Computed values

At the HISS level, the (101) surface of Cs2TeI4 (I4/mmm) (19.3 Å film) shows a theoretical electronic band gap of 2.86 eV.